First-principles data

Compound, Symmetry, Case, Theory, Remark, Result
Mo6Pt7, R-3m, -, EAM (force field), -, volume per atom 15.8 Å³/atom
Fr2HfF6, P-3m1, -, hybrid DFT (HSE06), -, cell length a 6.542 Å; cell parameter along the c axis 5.190 Å; density 6.375 g/cm^3; average nearest-neighbor distance ⟨dNN⟩ 2.278 Å
Hg3Be2S5, R3m, -3% uniaxial strain along [0001], TASK, -, calculated bandgap 1.19 eV
Ni4AgCu, Amm2, -, PET-OMat-S (machine-learned potential), -, bulk modulus 159 GPa
Zr6CrAs2, P-62m, at 15 GPa, DFT (PBEsol), -, electronic DOS in a window of about ±0.2 eV centered on the Fermi energy 0.687 states/eV per atom
Sc2O, P-3m1, -, DFT (PBEsol), -, elastic Debye temperature θD 463.2 K
W4GeC2As, P-6m2, -, DFT (r2SCAN), -, electronic DOS in a window of about ±0.2 eV centered on the Fermi energy 0.459 states/eV per atom
InGeP, P3m1, -, DFT (r2SCAN), -, hole effective mass mh* harmonically averaged over directions 0.069 m₀; optical transition energy (median) 3.621 eV
La4Zn2In, R-3m, -, AM05, -, electronic DOS in a window of about ±0.2 eV centered on the Fermi energy 1.141 states/eV per atom
VCoGe, P-43m, -, PET-OMat-S (machine-learned potential), -, bulk modulus 148 GPa
LiO2F, P42/ncm, -, HSE06+D3(BJ), -, calculated bandgap 3.71 eV
Ti5Pb, Cmmm, -, DFT (r2SCAN), -, cell length a 4.098 Å; lattice parameter b 13.23 Å; cell parameter along the c axis 4.035 Å; density 6.778 g/cm^3; average nearest-neighbor distance ⟨dNN⟩ 2.854 Å; shortest bond length from Ti to its first coordination sphere 2.843 Å
BaMoWO6, P-31m, -, DFT (r2SCAN), -, density 6.117 g/cm^3; average nearest-neighbor distance ⟨dNN⟩ 2.044 Å; cell length a 5.384 Å; cell parameter along the c axis 11.10 Å
Mg2Au2Ga, Immm, -, r2SCAN+D4, -, electronic DOS in a window of about ±0.2 eV centered on the Fermi energy 0.260 states/eV per atom
In2O (indium(I) oxide), R-3m, -, rev-vdW-DF2, doubtful: it relaxed to a cell whose proportions differ from the given one's by over 8%, volume per atom 20.3 Å³/atom
LiVO3 (lithium metavanadate), R-3, -, hybrid DFT (HSE06), -, formation energy per atom -2.42 eV atom⁻¹
Ba3NiRu2Ir3As6, F222, +1.2% biaxial strain in the (100) plane, DFT (PBEsol), -, volume per atom 21.0 Å³/atom
Mn3FeGe2F12, C2, -, DFT (PBEsol), -, largest local spin magnetic moment μ_spin 4.274 μ_B
LiCdPS4, I-4, -, WC, -, hole effective mass mh* harmonically averaged over directions 1.049 m₀
GeI3, R-3, at 8 GPa, MACE-MPA-0+D3(BJ) (machine-learned potential), -, volume per atom 29.9 Å³/atom
BaCaPH, P63mc, -, hybrid DFT (HSE06), -, volume per atom 26.8 Å³/atom
MnV5Cr2, I4/mmm, on the lattice of TiV5Cr2, DFT (PBEsol), -, electronic DOS in a window of about ±0.2 eV centered on the Fermi energy 1.144 states/eV per atom; modulus of elasticity (Hill average) 116.9 GPa; second-order elastic constant C11 310.1 GPa; second-order elastic constant C12 116.2 GPa; second-order elastic constant C13 113.3 GPa; second-order elastic constant C33 311.8 GPa
Ti3FeTe6, R-3, -, DFT (r2SCAN), -, volume per atom 23.6 Å³/atom
C34H16, P21/c, -0.75% biaxial strain in the (001) plane, SCC-DFTB+LJ (tight binding), -, calculated smallest direct gap 1.827 eV